First-principles data

Crystal, Space group, Case, Functional, Result
TiP, I41md, -, SOGGA11, electronic density of states near the Fermi level (within about 0.2 eV) 0.944 states/eV per atom; ⟨v_F⟩ 1.823 10⁵ m/s; spin polarisation in the vicinity of the Fermi level 3.03 %; largest on-site spin moment 0.305 μ_B
epsilon-Co3N, -, (10-10) plane strained biaxially by -0.8%, DFT (PBEsol), electronic density of states near the Fermi level (within about 0.2 eV) 1.201 states/eV per atom; spin polarisation in the vicinity of the Fermi level -41.43 %; largest on-site spin moment 0.832 μ_B; ΔE vs. the undeformed cell 1.403 meV per atom; average in-plane stress (tensile positive) -3.131 GPa
monoclinic In2Sb2Se3Te3, P2/m, constrained to the Bi2Sb2Se3Te3 lattice, HSE06+D3(BJ), electronic density of states near the Fermi level (within about 0.2 eV) 0.253 states/eV per atom
AgSn5Sb4, I4/mmm, -, DFT (PBEsol), electronic density of states near the Fermi level (within about 0.2 eV) 0.545 states/eV per atom